DFT results

Compound; Symmetry; Case; Theory; Remark; Result
fluorosilicate glass (SiOF) with 7% F (modelled as Si36F8O68); -; reaction Si-F + H2 → Si-H + HF of one molecule with one Si-F bond, at one 1.58 Å bond picked for a low product, with the attacked Si bonded to 1 F and 3 O, and the leaving F to 1 Si; r²SCAN+rVV10; "this method missed its lab check on reaction energies; the glass is a bond-switching model"; E(reacted glass) + E(gas-phase by-product) − E(pristine glass) − E(gas-phase reactant) 1.44 eV
β-Ga2O3; C2/m; As on Ga's site, in its lowest form at each charge; DD-r²SCAN; not checked against measurements; "lowest principal value of the force dipole tensor at defect charge q = +2, Fermi level at the top of the valence band (positive when it dilates the crystal) 0.1 eV; middle principal elastic dipole moment at charge +2, Fermi level at VBM (sign convention: positive expands the crystal) 0.7 eV; maximum eigenvalue of the elastic dipole tensor P_ij for q = +2 and E_F = E_VBM (positive = expansive) 2.7 eV"
reaction Al(N(CH3)2)(CH3)2* → Al(N(CH3)2)(CH3)* + CH3* on Al-terminated γ-TiAl(110); -; -; rev-vdW-DF2; this method puts whole depositions too far uphill; Δ_rE for separately adsorbed species -0.06 eV
missing O atom with N added, near the boundary of amorphous HfO₂ on amorphous InGaZn₄O₇; -; 1.8 angstroms inside the InGaZn₄O₇ (amorphous) from interface 1; DFT (r2SCAN); "one site in one model; a lower structure may be missing; not checked against measurements"; binding energy E_b referenced to an isolated N atom, positive for a bound state, for the Fermi level at the conduction band minimum of amorphous InGaZn₄O₇ 2.35 eV
amorphous In-Zn mixed oxide with a molar In-to-Zn ratio of 1:3; -; "H atom (neighbours Zn at 1.67 Å (which has 2 O), Zn at 1.77 Å (4 O); nearest O at 2.30 and 2.66 Å) at an O vacancy holding two H (charge +1; as two H on metals; the missing O was bonded to 4 Zn; nearest metals Zn at 1.7 Å, Zn at 2.0 Å, Zn at 2.5 Å, Zn at 3.2 Å and Zn at 3.5 Å)"; DFT (r2SCAN); "a learned potential made the glass; the structure isn't a minimum in HSE06; this form is never the stable one in HSE06"; s-orbital spin population in the atom's PAW sphere 0.096 electrons
TiN; Fm3̄m, cubic; interstitial helium atom (Heᵢ), He dissolved from He gas into its most stable position, adjacent to 4 N and 4 Ti; RPBE on rescaled r²SCAN geometries; not checked against measurements; "solution energy without ZPE correction 5.09 eV; solution energy including r2SCAN zero-point energy 5.24 eV"
GeSi₃; P4̄m2, tetragonal; germanium-site scandium (Sc_Ge), atomically ordered alloy; r²SCAN with HSE06 band edges; "a charge may not be stable; such peaks were too low in GaN; this method missed its lab check on levels"; photoluminescence peak energy for radiative recombination of a conduction-band electron with the defect in charge state 0 0.38 eV
Si₂N₂O; Cmc2₁, orthorhombic; interstitial hydrogen atom (Hᵢ), overall spin moment 0 μB when the defect charge is +1, 1 μB when it is 0; DD-r²SCAN; "a lower electronic state was found; one charge is never the lowest (negative U); the carrier changes its orbital on the way; one vibration describes it poorly; such barriers missed their lab check, and real ones can be far lower"; ΔE_b for hole capture, q = 0 (classical, from potential energy curves along the configuration coordinate) 0.01 eV
FE-phase HfO₂ (Pca21) with [Y] = 6.25% of cation sites, compensating [V_O] = 1.56% of O sites and the dopants filling consecutive cation c-planes one by one; -; at zero stress, Hf₃₀Y₂O₆₃ supercell without domain walls, tensor axes: 1 long axis, 3 along P (P = 0 in fluorite); r²SCAN+rVV10; not checked against measurements; "elastic stiffness C44 91 GPa; elastic stiffness C55 89 GPa; elastic stiffness C66 128 GPa"
gas-phase dissociative attachment (e + MgH(OH) → OH⁻ + MgH); -; -; ωB97M-V//ωB97X-D3(BJ); not checked against measurements; thermochemical threshold at 0 K 3.07 eV
gas-phase ion-pair formation e⁻ + allyl → CH2=C=CH2⁺ + H⁻ + e⁻; -; parent molecule: allyl radical; CCSD(T)//ωB97X-D3(BJ); not checked against measurements; thermochemical threshold at 0 K 11.34 eV
Cu(111) (clean surface); -; "reaction Hf(NMe2)4 → Hf(NMe2)3* + NMe2* (Hf(NMe2)4 = tetrakis(dimethylamido)hafnium) at a full inhibitor layer of 1-octanethiol (bound by OctSH → C8H17S* + ½ H2; 6.1 per nm²), at a gas pressure of 10 Pa, in a 1.48 nm² simulation cell"; transition-state theory on optB88-vdW//r²SCAN+rVV10; "not checked against measurements; a structure isn't fully relaxed; a surface atom is drawn up, over an unknown barrier; from a constrained structure, not a true saddle; its electronic state is in doubt; with estimated vibrations"; "activation energy of the reaction from the adsorbed state, from the local Arrhenius slope at 250 °C 3.62 eV; common logarithm of the forward reaction rate coefficient (per second, from the adsorbed state) at 250 °C -24.9; lg of the reactive collision probability at the surface at 250 °C -38.2"
amorphous In-Ga-Zn oxide (In:Ga:Zn = 1:4:1); -; "O atom (bonded to 3 Ga; 3.44 Å from the defect) at an O vacancy holding one H (charge -1; as H on metal; the missing O was bonded to 3 Ga; nearest metals Ga at 1.8 Å, Ga at 2.2 Å, Ga at 2.4 Å, Ga at 2.8 Å and Zn at 3.2 Å)"; HSE06 on r²SCAN geometries; "such values missed their lab check; a learned potential made the glass; it may ionize in a larger cell; metals trap two of the electrons, and in HSE06 such forms are almost never as stable as charge +1"; nuclear quadrupole coupling constant C_Q of ¹⁷O 4.92 MHz
amorphous multicomponent oxide with In, Ga and Zn cations in a mole ratio of 1:1:2; -; "Ga atom (bonded to 4 O; 3.75 Å from the defect) at interstitial H (charge -1; as a hydroxyl; nearest metals Zn at 2.4 Å, Zn at 2.5 Å, Zn at 2.6 Å, In at 2.8 Å and Zn at 3.1 Å)"; DFT (r2SCAN); "such values missed their lab check; a learned potential made the glass; it may ionize in a larger cell; metals trap two of the electrons, and in HSE06 such forms are almost never as stable as charge +1"; "⁷¹Ga quadrupole coupling C_Q (eQV_zz/h) -17.5 MHz; EFG tensor asymmetry 0.41"
gaseous GeH2(OMe)2⁻; -; doublet, anion of: dimethoxygermane; ωB97X-D3(BJ); the ion is at best metastable; zero-point energy 2.617 eV
Si(100)-(2×1) surface with one OH and one H per dimer and all OH groups aligned on one side of the row; -; reaction OH* + BuSH → SBu* + H2O (BuSH = butanethiol), 1.18 nm² surface unit cell; rev-vdW-DF2//r²SCAN+rVV10; r2SCAN+rVV10 missed its lab check on barriers; "activation energy from the adsorbed state 0.99 eV; transition-state level, with the zero of energy at the separated reactants 0.34 eV"
reaction Ni(Cp)* → Ni(cyclo[CCHCHCHCH])* + H* on Al/Ni-terminated NiAl(110) precovered with 1.8 Ni(Cp) per nm²; -; 1.64 nm² surface supercell; rev-vdW-DF2; this method puts whole depositions too far uphill; Δ_rE for separately adsorbed species 0.85 eV
gas-phase dissociative electron attachment e⁻ + W(OMe)3 → W(OMe)2 + OCH3⁻; -; -; ωB97M-V//ωB97X-D3(BJ); "not checked against measurements; a ground state's spin is unsure"; thermochemical threshold at 0 K 2.01 eV
amorphous Ga-Zn mixed oxide with a molar Ga-to-Zn ratio of 1:1; -; "O atom (bonded to 1 Ga and 2 Zn; 3.90 Å from the defect) at interstitial H (charge -1; as a hydroxyl; nearest metals Ga at 2.4 Å, Zn at 2.4 Å, Zn at 2.7 Å, Zn at 3.1 Å and Zn at 3.2 Å)"; HSE06 on r²SCAN geometries; "such values missed their lab check; a learned potential made the glass; metals trap two of the electrons, and in HSE06 such forms are almost never as stable as charge +1; includes a lasting rearrangement of the glass"; nuclear quadrupole coupling constant C_Q of ¹⁷O 4.65 MHz
free pair of neutral scandium and arsenic atoms; -; lowest-energy state found, with respect to the isolated atoms; scalar-relativistic Hartree-Fock; not checked against measurements; "E_int at R = 1.2 Å 51.06 eV; E_int at R = 1.3 Å 34.62 eV; E_int at R = 1.4 Å 23.32 eV; E_int at R = 1.5 Å 15.80 eV; E_int at R = 1.6 Å 10.71 eV; E_int at R = 1.8 Å 4.795 eV"
the aqueous cleavage of the Si-N bond of Si(OH)3-NH2 (a cluster model of silicon nitride) by water (helped by H2SO4); -; 3 further explicit waters, etchant at 1 mol/L, its parts already together, associative path; r²SCAN-D4/SMD//B3LYP-D4; "this method missed its lab check; the change with temperature is unreliable; ωB97M-V's Si-N barriers are far below those from measured etch rates"; "base-10 logarithm of the per-bond Eyring rate in s⁻¹ at 80 °C and a pre-associated etchant concentration of 1 mol L⁻¹ 8.2; base-10 logarithm of the per-bond Eyring rate in s⁻¹ at 160 °C and a pre-associated etchant concentration of 1 mol L⁻¹ 9.3"
(213̄4) twin interface in Re (hcp); -; -; DFT-PBEsol; not checked against measurements; work of separation of the interface 6.13 J/m^2
Be-substituted rutile TiO₂ (8-f.u. supercell, 1 Be_Ti, 1 oxygen vacancy); -; lowest-energy arrangement identified, zero stress, space group P1, ideal rutile cell setting with a ≤ b; DFT-PBEsol; "the same calculation in r2SCAN+rVV10 missed its lab check; the cell is polar, so this may be a frozen ferroelectric's response; undoped rutile TiO2 comes out much too soft"; "frequency of the soft mode polarized along a 100 1/cm; frequency of the b-polarised soft phonon 99 1/cm; ω_soft (E ∥ c) 145 1/cm; fractional soft-mode contribution to ε_ion along a 0.14; proportion of the ionic dielectric response along b arising from the soft phonon 0.12; soft-mode fraction of the ionic dielectric constant along c 0.39"
reaction cyclo[CH2CHCHCHCHCH]* → C6H6* + H* on Rh(111) precovered with 7.9 CO per nm²; -; 1.01 nm² surface supercell; rev-vdW-DF2; this method missed its lab check on clean surfaces' barriers; "intrinsic activation energy of the surface step, from the adsorbed reactant 0.33 eV; reverse barrier referenced to the products adsorbed separately 0.94 eV; change in apparent activation energy relative to the clean surface, both measured from the gas phase 0.77 eV"
amorphous Ga-Zn mixed oxide with a molar Ga-to-Zn ratio of 1:2; -; "O atom (bonded to 1 Ga and 2 Zn; 2.77 Å from the defect) at interstitial H (charge -1; as H on metal; nearest metals Zn at 1.7 Å, Zn at 1.7 Å, Zn at 2.8 Å, Ga at 2.8 Å and Zn at 3.1 Å)"; DFT (r2SCAN); "such values missed their lab check; a learned potential made the glass; usually not the lowest form at this charge"; "nuclear quadrupole coupling constant C_Q of ¹⁷O 4.81 MHz; EFG tensor asymmetry 0.68"
gaseous RuCl2Br; -; name: bromodichlororuthenium; ωB97M-V//ωB97X-D3(BJ); -; energy of the optimised anion relative to the vertically formed anion -0.73 eV
free pair of neutral rhodium and iridium atoms; -; b = 0 trajectory on the lowest electronic state found, as a function of relative translational energy; scalar-relativistic MP2; "not checked against measurements; lacks spin-orbit coupling, which matters here"; "r_min at 30 eV 1.399 Å; r_min at 100 eV 1.176 Å"
α-cristobalite SiO2(101) with 4.9 single silanols per nm²; -; "Mo atom (in C3H7Cl3MoO; bonded to O and 3 Cl, and to 2 O of the surface) of the adsorbed product of the step O-MoCl4* + iPrOH → O-MoCl3(OiPr)* + HCl (earlier: MoCl5 binds at O-H and loses Cl as HCl), coverage 0.61 per nm²"; PBEsol ΔSCF on r²SCAN+rVV10 geometries; "not checked against measurements; the product may have lower forms; about the mean of a spin-split line; functionals disagree widely; less sure for a transition metal in a compound"; core-level Mo 3d5/2 binding-energy shift (relative to Mo bonded to 6 C in gaseous hexacarbonylmolybdenum) 2.70 eV
zinc-blende ZnS; F4̄3m, cubic; sulfur-site nitrogen (N_S), lowest-energy configuration for each charge state; hybrid DFT (HSE06); not checked against measurements; "ΔV_rel (q = -1, E_F = E_V) -19.9 Å3; relaxation volume ΔV_rel of the -1 charge state, Fermi energy at the conduction band edge -30.0 Å3; gradient of formation energy against tensile biaxial strain, (001) plane, charge -1, p-type limit (E_F at VBM) 77 meV/%; slope of defect formation energy vs. tensile strain, uniaxial stress along [110], charge -1, Fermi level at the valence band edge 39 meV/%"
monoclinic HfO2; P21/c; Cr on Hf's site, charge 0, spin 1, about C1 symmetry, nucleus: O with 1 Cr at 2.06 Å and 3 Hf at 2.17 to 2.26 Å, 2.06 Å from the atom with the most spin; PBEsol on HSE06 geometries; -; "¹⁷O isotropic hyperfine coupling constant 0.51 MHz; ¹⁷O anisotropic hfi parameter (A∥ − a)/2 1.81 MHz; ¹⁷O quadrupole coupling constant -1.92 MHz; site spin magnetisation (Voronoi-cell integration) -0.005 electrons"
K; Cmcm, orthorhombic; r2SCAN-relaxed structure, a < b < c; PBEsol + Boltzmann transport with a constant mean free path; "the same calculation in r2SCAN missed its lab check; in the main functional it relaxed into a higher symmetry"; "ordinary low-field Hall coefficient R_H for B ∥ a at 295 K (negative for electrons) -4.87 ×10⁻¹⁰ m³/C; ordinary Hall effect (OHE) coefficient in a weak b-axis magnetic field at 295 K (negative for electrons) -4.85 ×10⁻¹⁰ m³/C; ordinary Hall coefficient R_0 in the low-field limit (T = 295 K, H ∥ c, negative for electrons) -4.79 ×10⁻¹⁰ m³/C; directionally averaged low-field Hall coefficient R_0 at T = 295 K -4.83 ×10⁻¹⁰ m³/C"
isolated system of two neutral argon atoms; -; lowest-energy state found, with respect to the isolated atoms; scalar-relativistic CCSD(T); the same calculation in r2SCAN missed its lab check on noble gases' repulsion below 80 eV; "E_int at R = 1.2 Å 47.06 eV; E_int at R = 1.3 Å 36.14 eV; E_int at R = 1.4 Å 27.98 eV; E_int at R = 1.5 Å 21.25 eV; E_int at R = 1.6 Å 15.93 eV; E_int at R = 1.8 Å 8.671 eV"